Relaxed structures from a DFT study of Si on Ge's site in free-standing monolayer GeSe (puckered)

They can include metastable forms and reference structures, such as a clean host or a free molecule. Learned potentials proposed many of the starting structures, and made any amorphous part.

A slab (Ge49Se50Si, charge +2), relaxed in HSE06:
100
Lattice="18.9911 0 0 0 23.0254 0 0 0 19" pbc="T T F"
Se 1.917 2.934 7.906
Ge 18.831 4.755 8.141
Ge 3.853 22.871 8.089
Ge 11.372 4.609 8.227
Ge 15.065 4.646 8.202
Ge 0.073 0.047 8.32
Se 5.769 2.967 8.345
Se 17.036 2.952 8.268
Ge 7.657 4.737 8.253
Se 5.681 7.519 8.304
Se 17.052 7.49 8.323
Se 9.52 7.567 8.337
Ge 0.038 9.132 8.344
Ge 3.719 9.195 8.308
Ge 7.615 9.276 8.346
Ge 11.425 9.306 8.323
Ge 15.162 9.277 8.292
Ge 7.634 22.937 8.267
Ge 11.416 22.986 8.324
Ge 15.231 0.052 8.376
Se 9.459 2.926 8.426
Se 13.25 2.854 8.37
Se 13.281 7.534 8.386
Ge 7.569 13.744 8.407
Ge 3.793 13.772 8.429
Ge 11.366 13.758 8.448
Ge 15.234 13.783 8.431
Ge 18.981 13.797 8.414
Ge 0.005 18.327 8.404
Ge 3.796 18.323 8.381
Ge 15.198 18.341 8.434
Ge 7.61 18.364 8.425
Ge 11.428 18.369 8.438
Ge 3.831 4.607 8.497
Se 1.924 7.33 8.476
Se 5.684 12.006 8.541
Se 9.452 11.964 8.521
Se 17.119 12.02 8.525
Se 1.878 12.064 8.505
Se 13.292 12.07 8.48
Se 5.71 21.204 8.458
Se 9.526 21.223 8.483
Se 1.894 21.292 8.474
Se 13.36 21.321 8.546
Se 1.898 16.598 8.556
Se 5.706 16.626 8.558
Se 13.308 16.604 8.619
Se 17.089 16.619 8.584
Se 9.52 16.656 8.598
Se 17.193 21.415 8.655
Si 2.143 2.321 10.086
Se 3.792 0.758 10.531
Se 18.814 5.162 10.629
Se 7.6 0.555 10.709
Se 11.39 5.202 10.686
Se 15.139 5.166 10.682
Se 7.597 5.398 10.719
Se 11.387 0.608 10.77
Se 15.255 0.743 10.797
Se 0.304 1.114 10.771
Ge 5.812 2.388 10.793
Ge 17.032 2.614 10.757
Ge 13.262 6.925 10.839
Ge 9.597 7.018 10.801
Ge 16.97 6.95 10.784
Ge 5.933 7.3 10.756
Se 0.017 9.639 10.814
Se 3.737 9.718 10.777
Se 15.192 9.725 10.778
Se 11.412 9.762 10.827
Se 3.792 18.951 10.836
Ge 9.486 2.306 10.888
Ge 13.258 2.385 10.858
Ge 1.824 6.634 10.885
Se 7.506 9.554 10.893
Ge 1.851 11.45 10.949
Ge 13.334 11.503 10.938
Se -0.001 14.315 10.89
Se 3.802 14.3 10.896
Se 7.594 14.315 10.866
Se 11.373 14.259 10.923
Se 15.209 14.281 10.909
Se 0.037 18.956 10.864
Se 7.592 18.992 10.878
Se 11.434 19.012 10.88
Se 15.234 19.006 10.883
Ge 5.689 20.684 10.949
Se 3.126 4.212 11
Ge 5.634 11.406 10.989
Ge 9.505 11.42 10.955
Ge 17.119 11.409 10.971
Ge 1.902 16.036 11.028
Ge 5.696 16.044 11.021
Ge 9.491 16.034 11.05
Ge 17.097 16.038 11.05
Ge 1.922 20.679 10.967
Ge 9.515 20.729 10.965
Ge 13.329 20.747 11.012
Ge 13.297 15.993 11.073
Ge 17.144 20.683 11.094

A slab (Ge49Se50Si, charge +1, net moment 1 μB), relaxed in HSE06:
100
Lattice="18.9911 0 0 0 23.0254 0 0 0 19" pbc="T T F"
Se 1.899 2.884 8.068
Ge 3.867 4.665 8.136
Ge 18.923 4.665 8.136
Ge 0.006 22.957 8.126
Ge 3.793 22.958 8.126
Se 5.728 2.905 8.218
Se 17.062 2.905 8.218
Ge 7.658 4.627 8.194
Ge 11.395 4.593 8.219
Ge 15.132 4.626 8.194
Ge 7.587 23.012 8.233
Ge 15.203 23.012 8.233
Se 9.508 2.853 8.324
Se 13.281 2.853 8.324
Se 1.899 7.45 8.346
Ge 3.804 9.182 8.267
Ge 7.592 9.173 8.292
Ge 11.395 9.193 8.305
Ge 15.198 9.173 8.292
Ge 18.985 9.182 8.267
Ge 11.395 13.739 8.335
Ge 3.805 13.759 8.314
Ge 7.609 13.753 8.327
Ge 15.181 13.753 8.327
Ge 18.985 13.76 8.314
Ge -0.002 18.323 8.271
Ge 3.8 18.323 8.271
Ge 7.593 18.373 8.314
Ge 11.395 18.405 8.33
Ge 15.197 18.373 8.314
Se 1.899 21.257 8.346
Ge 11.395 23.002 8.251
Se 5.686 7.42 8.363
Se 17.104 7.42 8.363
Se 9.495 7.451 8.367
Se 13.294 7.451 8.367
Se 1.899 12.031 8.421
Se 5.708 12.029 8.437
Se 17.081 12.029 8.437
Se 1.899 16.602 8.425
Se 5.709 16.622 8.444
Se 17.08 16.622 8.445
Se 5.673 21.281 8.407
Se 9.476 21.283 8.404
Se 13.313 21.283 8.404
Se 17.117 21.281 8.407
Se 9.499 12.006 8.457
Se 13.291 12.006 8.457
Se 9.501 16.671 8.479
Se 13.289 16.671 8.479
Si 1.899 2.187 10.259
Se 0.095 0.751 10.588
Se 3.704 0.752 10.588
Se 0.039 5.038 10.613
Se 3.759 5.039 10.613
Se 7.543 0.636 10.67
Se 11.395 0.572 10.7
Se 15.247 0.636 10.67
Ge 5.728 2.456 10.684
Ge 17.062 2.456 10.684
Se 7.591 5.112 10.674
Se 11.395 5.141 10.688
Se 15.199 5.112 10.674
Se 0.003 9.703 10.732
Se 3.795 9.703 10.732
Se 0.016 18.948 10.724
Se 3.783 18.948 10.724
Ge 9.501 2.319 10.791
Ge 13.289 2.319 10.791
Ge 1.899 6.813 10.778
Ge 5.668 6.807 10.806
Ge 17.122 6.807 10.806
Ge 9.496 6.869 10.818
Ge 13.294 6.869 10.818
Se 7.582 9.682 10.76
Se 11.395 9.683 10.78
Se 15.207 9.682 10.76
Se 3.801 14.317 10.776
Se 7.604 14.328 10.786
Se 11.395 14.328 10.791
Se 15.186 14.328 10.786
Se 18.989 14.317 10.776
Se 7.573 19 10.766
Se 11.395 19.034 10.777
Se 15.216 19 10.766
Ge 1.899 20.669 10.829
Ge 1.899 11.44 10.873
Ge 5.692 11.431 10.889
Ge 9.487 11.413 10.911
Ge 13.303 11.413 10.911
Ge 17.097 11.432 10.889
Ge 1.899 16.043 10.894
Ge 5.698 16.049 10.907
Ge 17.091 16.049 10.907
Ge 9.498 16.06 10.932
Ge 13.291 16.06 10.932
Ge 5.666 20.689 10.873
Ge 9.479 20.749 10.871
Ge 13.31 20.749 10.871
Ge 17.124 20.689 10.873

A slab (Ge49Se50Si, charge +1, net moment 1 μB), relaxed in HSE06:
100
Lattice="18.9911 0 0 0 23.0254 0 0 0 19" pbc="T T F"
Se 1.933 2.874 7.896
Ge 3.909 4.623 8.046
Se 17.013 7.652 7.978
Ge 18.964 22.936 8.035
Ge 7.715 4.627 8.124
Ge 11.449 4.592 8.122
Ge 15.144 4.588 8.067
Ge 0.074 9.168 8.136
Ge 11.38 9.287 8.149
Ge 15.125 9.394 8.099
Se 5.788 2.887 8.21
Se 5.72 7.491 8.238
Se 9.506 7.525 8.241
Se 13.292 7.579 8.178
Ge 7.608 9.271 8.176
Ge 15.193 13.847 8.247
Ge 15.172 22.971 8.214
Ge 7.586 0.044 8.31
Ge 3.764 0.126 8.272
Se 13.305 2.827 8.297
Se 9.557 2.864 8.297
Se 17.077 2.922 8.335
Ge 3.684 9.056 8.266
Se 17.096 12.102 8.33
Ge 0.019 13.818 8.266
Ge 3.788 13.779 8.297
Ge 7.533 13.773 8.293
Ge 11.364 13.866 8.29
Ge 0.022 18.383 8.268
Ge 3.804 18.39 8.304
Ge 11.352 18.422 8.329
Ge 15.186 18.412 8.297
Ge 11.375 22.988 8.25
Se 5.648 12.003 8.404
Se 1.893 12.067 8.39
Se 9.478 12.101 8.364
Se 13.27 12.139 8.353
Se 1.918 16.661 8.431
Se 13.27 16.702 8.438
Se 17.097 16.685 8.411
Ge 7.551 18.423 8.351
Se 13.279 21.247 8.381
Se 17.096 21.24 8.351
Se 1.932 21.349 8.372
Se 1.802 7.232 8.465
Se 5.685 16.669 8.479
Se 9.441 16.696 8.471
Se 9.452 21.297 8.458
Se 5.632 21.425 8.562
Ge 18.785 4.768 8.805
Si 1.713 2.281 10.056
Ge 17.362 6.639 10.213
Se 0.036 0.726 10.49
Se 4.007 5.119 10.53
Se 15.257 5.301 10.485
Se 7.686 5.187 10.587
Se 11.485 5.247 10.558
Ge 13.344 7.04 10.63
Se 18.938 9.691 10.594
Se 11.403 9.766 10.634
Se 15.201 9.751 10.588
Se 15.189 0.53 10.663
Se 11.411 0.597 10.696
Se 7.588 0.722 10.734
Se 3.556 1.061 10.737
Ge 5.792 2.587 10.696
Ge 5.816 6.934 10.687
Ge 9.583 6.952 10.692
Se 3.74 9.637 10.711
Se 7.599 9.726 10.657
Se 18.984 14.35 10.733
Se 15.193 14.367 10.718
Se 0.022 18.991 10.723
Ge 13.312 2.3 10.77
Ge 9.556 2.386 10.782
Ge 16.99 2.356 10.777
Ge 1.85 11.398 10.825
Ge 5.652 11.396 10.845
Ge 9.491 11.484 10.807
Ge 13.311 11.491 10.797
Ge 17.097 11.47 10.77
Se 3.782 14.322 10.762
Se 7.564 14.314 10.762
Se 11.374 14.369 10.761
Se 3.77 19.005 10.763
Se 7.553 19.024 10.813
Se 11.373 19.004 10.783
Se 15.209 19.006 10.757
Ge 17.109 20.71 10.828
Ge 1.99 6.561 10.887
Ge 5.674 16.046 10.93
Ge 1.896 16.063 10.891
Ge 9.45 16.068 10.919
Ge 13.288 16.093 10.888
Ge 17.095 16.088 10.869
Ge 1.889 20.731 10.851
Ge 9.476 20.743 10.919
Ge 13.286 20.732 10.857
Ge 5.658 20.725 10.993
Se 0.759 4.113 11.104

A slab (Ge49Se50Si), relaxed in HSE06:
100
Lattice="18.9911 0 0 0 23.0254 0 0 0 19" pbc="T T F"
Ge 15.199 9.096 7.644
Ge 18.963 9.177 7.635
Ge 3.797 13.782 7.63
Ge 7.612 13.763 7.632
Ge 11.382 13.758 7.602
Ge 15.137 13.773 7.596
Ge 18.956 13.794 7.61
Ge 11.438 9.114 7.66
Ge 3.81 9.235 7.657
Ge 7.656 9.204 7.664
Se 5.705 12.037 7.72
Se 9.501 12.017 7.721
Se 13.257 12.008 7.692
Se 1.881 12.06 7.704
Se 17.058 12.063 7.687
Se 16.981 16.576 7.725
Ge 3.794 18.335 7.737
Ge 15.125 18.366 7.712
Ge 0.018 22.746 7.671
Se 2.044 2.929 7.809
Ge 15.196 4.54 7.801
Ge 0.045 4.616 7.797
Se 9.521 7.417 7.813
Se 13.322 7.355 7.841
Se 17.113 7.383 7.823
Se 1.903 7.496 7.789
Se 5.728 7.515 7.788
Se 1.878 16.618 7.76
Se 5.715 16.627 7.817
Se 9.463 16.711 7.809
Se 13.206 16.685 7.801
Ge 18.907 18.31 7.777
Ge 7.559 18.44 7.781
Ge 11.341 18.454 7.754
Se 17.167 2.853 7.866
Ge 11.372 4.519 7.874
Ge 7.585 4.564 7.929
Ge 3.925 4.706 7.858
Se 1.813 20.952 7.897
Ge 15.21 23.004 7.877
Ge 11.333 0.054 7.96
Se 13.299 2.798 7.986
Se 17.046 21.183 7.984
Se 13.262 21.346 8
Se 5.505 21.504 7.999
Ge 7.483 0.167 8.073
Se 9.457 2.813 8.124
Se 9.373 21.408 8.059
Se 5.648 2.901 8.283
Ge 3.477 22.255 9.273
Si 2.397 1.398 9.509
Se 0.274 0.535 10.084
Se 11.418 9.74 10.097
Se 3.788 9.808 10.108
Se 7.621 9.788 10.114
Se 15.197 9.765 10.068
Se 18.963 9.808 10.072
Se 3.788 14.294 10.094
Se 7.609 14.292 10.098
Se 11.355 14.31 10.066
Se 15.114 14.275 10.059
Se 18.944 14.315 10.075
Se 15.256 5.111 10.247
Se 0.065 5.197 10.218
Ge 1.871 11.54 10.166
Ge 5.711 11.526 10.186
Ge 9.535 11.496 10.187
Ge 13.298 11.49 10.156
Ge 17.059 11.53 10.15
Ge 1.867 16.025 10.208
Ge 13.246 16.021 10.237
Ge 17.015 16.031 10.182
Ge 9.476 16.053 10.245
Se 3.777 18.772 10.23
Se 7.551 18.927 10.236
Se 15.119 18.856 10.201
Se 11.347 18.964 10.226
Se 15.326 0.607 10.314
Ge 17.259 2.34 10.302
Se 11.422 5.196 10.292
Se 7.621 5.349 10.314
Se 3.819 5.411 10.256
Ge 13.353 6.875 10.319
Ge 17.13 6.885 10.3
Ge 9.563 7.01 10.297
Ge 1.883 7.059 10.267
Ge 5.725 7.119 10.279
Ge 5.702 16.013 10.253
Se 18.831 18.612 10.257
Se 11.41 0.56 10.424
Ge 1.816 20.377 10.403
Ge 17.066 20.469 10.418
Ge 5.535 20.648 10.415
Ge 13.265 20.645 10.416
Se 7.473 0.624 10.542
Ge 13.346 2.294 10.453
Ge 9.413 20.667 10.46
Ge 9.468 2.266 10.595
Ge 5.788 2.701 10.787
Se 3.44 1.958 11.404

A slab (Ge49Se50Si), relaxed in HSE06:
100
Lattice="18.9911 0 0 0 23.0254 0 0 0 19" pbc="T T F"
Ge 0.007 4.599 8.241
Ge 3.792 4.599 8.241
Ge 7.601 4.595 8.229
Ge 11.395 4.584 8.237
Ge 15.189 4.595 8.229
Ge 0.002 9.193 8.248
Ge 3.796 9.193 8.248
Ge 7.598 9.193 8.248
Ge 15.191 9.193 8.248
Ge 3.801 18.385 8.229
Ge 7.598 18.404 8.246
Ge 15.192 18.404 8.246
Ge 18.989 18.385 8.229
Ge 0.011 22.985 8.167
Ge 3.788 22.985 8.167
Ge 7.588 23.017 8.231
Ge 11.395 23.02 8.241
Ge 15.202 23.017 8.231
Se 5.695 2.871 8.327
Se 9.493 2.855 8.346
Se 13.296 2.855 8.346
Se 17.095 2.871 8.326
Ge 11.395 9.19 8.253
Ge 3.801 13.796 8.252
Ge 7.6 13.796 8.256
Ge 11.395 13.798 8.259
Ge 15.189 13.796 8.256
Ge 18.989 13.796 8.252
Ge 11.395 18.415 8.255
Se 1.899 21.249 8.313
Se 5.693 21.276 8.344
Se 17.097 21.277 8.344
Se 1.899 2.853 8.361
Se 1.899 7.461 8.366
Se 5.698 7.465 8.355
Se 9.496 7.46 8.364
Se 13.294 7.46 8.364
Se 17.092 7.465 8.356
Se 1.899 12.068 8.369
Se 5.701 12.066 8.372
Se 9.5 12.066 8.377
Se 13.29 12.066 8.377
Se 17.088 12.066 8.372
Se 1.899 16.657 8.354
Se 5.706 16.664 8.363
Se 9.499 16.682 8.379
Se 13.291 16.682 8.379
Se 17.084 16.664 8.363
Se 9.491 21.291 8.358
Se 13.298 21.291 8.358
Se 0.068 0.603 10.61
Se 3.731 0.603 10.61
Se 7.567 0.57 10.683
Se 11.395 0.564 10.695
Se 15.223 0.57 10.683
Si 1.9 2.251 10.711
Se -0.001 5.145 10.697
Se 3.8 5.145 10.697
Se 7.591 5.148 10.688
Se 11.395 5.147 10.694
Se 15.199 5.148 10.688
Se 0 9.761 10.705
Se 3.799 9.761 10.705
Se 7.597 9.758 10.705
Se 11.395 9.754 10.71
Se 15.193 9.758 10.705
Se -0.001 14.37 10.706
Se 3.8 14.37 10.706
Se 7.599 14.372 10.711
Se 11.395 14.375 10.714
Se 15.19 14.372 10.711
Se 0.003 18.97 10.68
Se 3.796 18.97 10.68
Se 7.589 18.994 10.699
Se 11.395 19.002 10.706
Se 15.2 18.994 10.699
Ge 5.662 2.31 10.778
Ge 9.483 2.29 10.803
Ge 13.307 2.29 10.803
Ge 17.128 2.311 10.778
Ge 1.899 6.873 10.82
Ge 5.689 6.88 10.809
Ge 9.493 6.876 10.816
Ge 13.297 6.876 10.816
Ge 17.101 6.88 10.809
Ge 1.899 11.492 10.823
Ge 5.699 11.49 10.826
Ge 9.496 11.486 10.831
Ge 13.294 11.486 10.831
Ge 17.091 11.489 10.826
Ge 1.899 16.1 10.814
Ge 5.699 16.101 10.821
Ge 9.496 16.104 10.833
Ge 13.294 16.104 10.833
Ge 17.091 16.101 10.821
Ge 1.899 20.701 10.779
Ge 5.685 20.712 10.802
Ge 9.49 20.729 10.814
Ge 13.3 20.729 10.814
Ge 17.105 20.712 10.802

A slab (Ge49Se50Si, charge -1, net moment 1 μB), relaxed in HSE06:
100
Lattice="18.9911 0 0 0 23.0254 0 0 0 19" pbc="T T F"
Se 5.929 20.786 7.505
Ge 3.747 18.366 7.637
Ge 11.414 18.183 7.75
Se 1.775 21.179 7.664
Ge 7.571 22.75 7.728
Ge 18.897 22.911 7.707
Ge 18.975 13.725 7.806
Ge 3.792 13.788 7.764
Ge 7.601 13.851 7.801
Se 9.603 16.442 7.842
Se 1.835 16.607 7.802
Se 5.705 16.745 7.762
Ge 15.176 18.274 7.786
Ge 18.93 18.329 7.774
Ge 7.565 18.61 7.789
Ge 15.164 0.005 7.87
Ge 3.807 9.239 7.888
Ge 7.616 9.249 7.881
Ge 11.387 9.208 7.915
Ge 15.172 9.179 7.944
Ge 18.982 9.193 7.912
Se 1.908 12.028 7.924
Se 5.699 12.077 7.916
Se 9.494 12.124 7.934
Ge 15.202 13.709 7.852
Ge 11.398 13.87 7.896
Se 13.357 16.504 7.928
Se 17.069 16.562 7.878
Se 9.589 21.208 7.946
Se 17.009 21.248 7.939
Ge 11.394 22.998 7.887
Se 13.253 2.898 8.046
Se 17.087 2.975 8.006
Ge 7.508 4.524 7.992
Ge 3.854 4.649 8.024
Ge 11.298 4.568 7.96
Ge 0.002 4.701 8.013
Ge 15.136 4.665 7.969
Se 1.911 7.493 8.027
Se 5.718 7.528 8.003
Se 9.485 7.485 8.031
Se 13.301 12.014 7.961
Se 17.104 11.968 7.959
Se 13.307 21.297 7.979
Se 9.413 2.816 8.084
Se 1.922 2.958 8.053
Se 17.09 7.44 8.061
Se 13.262 7.45 8.072
Se 5.59 2.824 8.291
Ge 3.567 22.565 8.75
Si 2.229 1.306 9.68
Ge 5.414 20.872 9.937
Se 3.725 18.927 10.08
Se 7.446 0.312 10.233
Se 0.077 0.533 10.205
Se 0.018 14.332 10.247
Se 3.81 14.43 10.186
Se 7.558 14.443 10.238
Ge 5.702 16.22 10.225
Se 11.433 18.835 10.205
Se 15.185 18.877 10.241
Se 18.934 18.875 10.226
Ge 1.915 20.681 10.152
Se 11.376 0.503 10.348
Se 15.23 0.612 10.321
Se 3.816 9.816 10.334
Se 7.6 9.856 10.32
Se 15.242 14.277 10.307
Ge 17.108 16.048 10.346
Ge 1.885 16.115 10.266
Ge 9.51 16.149 10.285
Se 7.591 18.915 10.251
Ge 17.13 2.353 10.419
Se 0.016 5.224 10.445
Se 7.578 5.242 10.406
Se 11.341 5.156 10.407
Se 15.176 5.166 10.433
Se 3.824 5.326 10.434
Se 0.025 9.78 10.357
Se 11.365 9.833 10.35
Se 15.193 9.753 10.381
Ge 1.909 11.536 10.395
Ge 13.294 11.541 10.411
Ge 17.089 11.489 10.427
Ge 5.702 11.583 10.38
Ge 9.496 11.6 10.392
Se 11.428 14.3 10.366
Ge 13.33 16.003 10.404
Ge 9.489 20.552 10.399
Ge 13.27 20.578 10.401
Ge 17.067 20.586 10.382
Ge 9.327 2.057 10.488
Ge 13.248 2.281 10.482
Ge 9.483 6.939 10.487
Ge 13.246 6.881 10.524
Ge 17.081 6.927 10.525
Ge 1.905 7.011 10.495
Ge 5.722 7.03 10.475
Ge 5.817 2.383 10.746
Se 3.465 1.774 11.495

A slab (Ge49Se50Si, charge -1, net moment 1 μB), relaxed in HSE06:
100
Lattice="18.9911 0 0 0 23.0254 0 0 0 19" pbc="T T F"
Ge 7.579 4.579 8.217
Ge 11.4 4.563 8.222
Ge 15.215 4.582 8.232
Ge 7.581 9.172 8.23
Ge 11.4 9.165 8.233
Ge 15.212 9.176 8.244
Ge 7.582 13.779 8.233
Ge 11.4 13.779 8.232
Ge 15.211 13.783 8.247
Ge 0.006 18.385 8.238
Ge 3.784 18.382 8.229
Ge 7.579 18.39 8.224
Ge 11.4 18.398 8.229
Ge 15.215 18.394 8.238
Ge 0.022 22.987 8.189
Ge 3.768 22.983 8.177
Ge 7.567 23.007 8.219
Ge 11.4 23.007 8.223
Ge 15.226 23.01 8.233
Se 5.684 2.845 8.317
Se 9.489 2.841 8.318
Se 13.305 2.838 8.327
Se 17.105 2.84 8.329
Ge 0.018 4.596 8.262
Ge 3.772 4.593 8.252
Se 5.689 7.438 8.343
Se 9.494 7.44 8.338
Se 13.3 7.437 8.347
Ge 0.011 9.189 8.262
Ge 3.779 9.186 8.253
Se 9.498 12.053 8.343
Ge 0.005 13.791 8.26
Ge 3.785 13.788 8.25
Se 1.897 16.623 8.347
Se 5.698 16.64 8.342
Se 9.496 16.671 8.343
Se 1.896 21.215 8.317
Se 5.684 21.256 8.329
Se 9.487 21.284 8.328
Se 13.305 21.281 8.336
Se 17.105 21.252 8.341
Se 1.897 2.815 8.371
Se 1.897 7.425 8.368
Se 17.099 7.432 8.355
Se 1.897 12.031 8.363
Se 5.694 12.04 8.352
Se 17.095 12.035 8.364
Se 13.296 12.05 8.352
Se 17.09 16.636 8.355
Se 13.297 16.669 8.352
Se 0.066 0.586 10.628
Se 3.737 0.583 10.617
Se 7.573 0.541 10.67
Se 11.392 0.53 10.677
Se 15.215 0.544 10.683
Si 1.905 2.227 10.721
Se 3.806 5.135 10.702
Se 7.596 5.115 10.675
Se 11.392 5.104 10.68
Se 15.192 5.119 10.689
Se 18.987 5.137 10.712
Se 3.805 9.748 10.703
Se 7.605 9.729 10.684
Se 11.392 9.718 10.687
Se 15.183 9.734 10.696
Se 18.988 9.751 10.712
Se 7.607 14.342 10.686
Se 11.392 14.339 10.687
Se 15.181 14.347 10.699
Se 3.807 14.356 10.699
Se 18.986 14.359 10.707
Se 0 18.956 10.685
Se 3.803 18.953 10.677
Se 7.597 18.963 10.675
Se 11.392 18.966 10.68
Se 15.191 18.969 10.689
Ge 5.683 2.298 10.766
Ge 9.49 2.289 10.769
Ge 13.291 2.286 10.779
Ge 17.109 2.294 10.78
Ge 1.904 6.859 10.823
Ge 5.712 6.869 10.794
Ge 9.502 6.869 10.786
Ge 13.279 6.866 10.796
Ge 17.08 6.866 10.809
Ge 1.904 11.476 10.818
Ge 5.723 11.478 10.804
Ge 9.507 11.484 10.791
Ge 13.274 11.481 10.801
Ge 17.07 11.475 10.817
Ge 1.904 16.082 10.806
Ge 5.722 16.089 10.796
Ge 9.505 16.102 10.791
Ge 13.276 16.099 10.8
Ge 17.071 16.086 10.81
Ge 1.905 20.68 10.781
Ge 5.707 20.699 10.782
Ge 9.499 20.725 10.777
Ge 13.283 20.722 10.786
Ge 17.086 20.696 10.795

A slab (Ge49Se50Si, charge -1, net moment 1 μB), relaxed in HSE06:
100
Lattice="18.9911 0 0 0 23.0254 0 0 0 19" pbc="T T F"
Ge 3.112 22.94 7.555
Ge 0.154 22.721 7.819
Se 1.817 20.823 8.077
Ge 15.204 22.835 8.182
Se 17.145 2.964 8.276
Se 1.984 3.11 8.259
Ge 15.173 4.626 8.328
Ge 3.831 18.308 8.331
Ge 18.943 18.274 8.343
Se 17 21.041 8.271
Ge 7.47 22.883 8.346
Ge 11.36 22.912 8.331
Se 13.293 2.863 8.404
Ge 7.579 4.557 8.416
Ge 11.355 4.56 8.386
Ge 3.932 4.746 8.414
Ge 0.005 4.752 8.352
Ge 15.165 18.333 8.419
Se 5.622 21.208 8.427
Se 9.469 2.826 8.515
Ge 0.002 9.25 8.484
Ge 11.419 9.216 8.513
Ge 15.185 9.214 8.499
Ge 3.829 9.279 8.502
Ge 7.638 9.275 8.525
Ge 3.812 13.809 8.5
Ge 7.621 13.804 8.534
Ge 15.174 13.809 8.536
Ge 18.981 13.802 8.492
Se 1.891 16.57 8.464
Se 5.746 16.593 8.538
Se 17.038 16.557 8.543
Ge 7.567 18.437 8.46
Ge 11.378 18.356 8.469
Se 9.472 21.2 8.489
Se 13.265 21.185 8.458
Se 5.644 2.871 8.596
Se 1.921 7.543 8.557
Se 9.514 7.509 8.577
Se 13.306 7.466 8.591
Se 17.102 7.498 8.57
Se 5.734 7.561 8.586
Se 1.905 12.076 8.602
Se 5.717 12.072 8.626
Se 13.28 12.076 8.639
Se 17.074 12.07 8.608
Ge 11.391 13.819 8.552
Se 13.255 16.594 8.598
Se 9.473 16.661 8.612
Se 9.516 12.062 8.652
Si 2.336 1.146 9.525
Se 0.195 0.434 10.264
Se 15.324 0.54 10.606
Ge 1.893 20.646 10.597
Ge 17.282 2.226 10.653
Ge 17.085 20.683 10.739
Se 7.521 0.484 10.805
Se 11.426 0.504 10.771
Ge 13.364 2.219 10.831
Se 0.032 5.144 10.823
Se 11.41 5.098 10.85
Se 15.239 5.061 10.81
Se 3.766 18.903 10.754
Se 18.979 18.926 10.775
Ge 5.621 20.75 10.84
Ge 9.445 2.161 10.95
Se 3.826 5.232 10.878
Se 7.616 5.179 10.865
Se 0 9.779 10.944
Se 3.796 14.393 10.94
Se 18.989 14.374 10.935
Ge 1.892 16.138 10.94
Se 15.187 18.927 10.862
Se 7.558 18.997 10.907
Se 11.394 18.983 10.907
Ge 13.304 20.685 10.933
Ge 13.326 6.789 11.015
Ge 17.106 6.829 11.003
Ge 1.908 6.919 10.995
Ge 5.734 6.935 11.031
Ge 9.531 6.864 11.007
Se 11.414 9.743 10.976
Se 3.805 9.787 10.966
Se 7.619 9.783 10.99
Se 15.198 9.761 10.954
Se 7.596 14.375 10.983
Se 11.379 14.37 11.005
Se 15.182 14.355 10.991
Ge 5.703 16.131 11.001
Ge 17.077 16.098 11.011
Ge 9.461 20.725 10.953
Ge 5.708 2.417 11.069
Ge 1.897 11.519 11.056
Ge 5.715 11.517 11.079
Ge 9.533 11.5 11.1
Ge 13.296 11.49 11.084
Ge 17.085 11.507 11.057
Ge 9.483 16.126 11.063
Ge 13.284 16.108 11.057
Se 3.508 1.299 11.445

A slab (Ge49Se50Si, charge -2), relaxed in HSE06:
100
Lattice="18.9911 0 0 0 23.0254 0 0 0 19" pbc="T T F"
Se 1.672 21.17 7.531
Se 6.033 20.727 7.636
Ge 3.718 18.409 7.712
Ge 18.79 22.888 7.708
Ge 11.464 18.068 7.844
Ge 7.655 22.694 7.822
Ge 3.777 13.785 7.943
Se 9.643 16.338 7.935
Se 1.835 16.634 7.931
Se 5.657 16.755 7.853
Ge 15.156 18.176 7.889
Ge 7.553 18.582 7.895
Ge 15.219 13.638 8.028
Ge 0.002 13.717 7.999
Ge 7.567 13.889 8.005
Se 17.057 16.494 7.99
Ge 18.89 18.325 7.962
Se 16.973 21.181 8.039
Ge 11.402 22.953 7.991
Ge 15.178 22.984 7.959
Se 17.076 3.048 8.116
Ge 7.529 4.56 8.148
Ge 11.317 4.619 8.118
Ge 15.129 4.725 8.13
Ge 0.014 9.185 8.132
Ge 3.82 9.228 8.111
Ge 7.605 9.266 8.11
Se 13.319 11.937 8.108
Se 1.914 12.014 8.13
Se 5.69 12.091 8.13
Se 9.438 12.15 8.141
Ge 11.366 13.888 8.12
Se 13.371 16.379 8.063
Se 9.642 21.134 8.072
Se 13.315 21.271 8.068
Se 9.446 2.866 8.209
Se 13.262 2.94 8.181
Se 1.903 3.011 8.172
Ge 3.857 4.653 8.173
Ge 0.007 4.762 8.182
Se 1.941 7.478 8.237
Se 5.723 7.524 8.223
Se 9.487 7.529 8.247
Ge 11.375 9.293 8.159
Ge 15.179 9.269 8.193
Se 17.162 11.934 8.159
Ge 3.535 22.71 8.2
Se 13.257 7.548 8.285
Se 17.096 7.468 8.259
Se 5.628 2.843 8.382
Si 2.253 1.177 9.628
Ge 5.037 21.249 9.883
Ge 2.043 20.97 9.987
Se 3.714 19.077 10.113
Se 0.059 0.498 10.197
Se 7.504 0.305 10.312
Se 3.781 14.46 10.341
Ge 5.621 16.292 10.328
Se 11.497 18.766 10.295
Se 15.158 18.827 10.329
Se 11.398 0.492 10.442
Se 15.243 0.604 10.4
Se 0.038 14.393 10.423
Se 7.497 14.565 10.422
Ge 1.879 16.182 10.397
Ge 9.397 16.332 10.393
Se 7.729 18.675 10.364
Se 18.889 18.782 10.39
Ge 17.16 2.327 10.497
Se 7.582 9.872 10.543
Se 15.278 14.208 10.469
Ge 17.108 16.089 10.471
Ge 9.537 20.409 10.516
Ge 13.295 20.538 10.485
Ge 17.088 20.487 10.502
Ge 9.354 2.052 10.597
Ge 13.267 2.263 10.598
Se 0.013 5.222 10.63
Se 7.596 5.219 10.581
Se 11.358 5.181 10.57
Se 15.17 5.198 10.599
Se 3.837 5.259 10.609
Se 0.059 9.756 10.576
Se 3.825 9.818 10.556
Se 15.216 9.791 10.627
Se 11.34 9.908 10.589
Ge 1.917 11.528 10.601
Ge 17.122 11.487 10.634
Ge 5.692 11.595 10.591
Ge 13.276 11.644 10.573
Ge 9.468 11.654 10.6
Se 11.443 14.216 10.572
Ge 13.337 15.882 10.561
Ge 9.482 6.939 10.684
Ge 13.25 6.918 10.718
Ge 17.086 6.949 10.71
Ge 1.931 6.963 10.697
Ge 5.722 6.976 10.684
Ge 5.825 2.32 10.822
Se 3.494 1.585 11.469
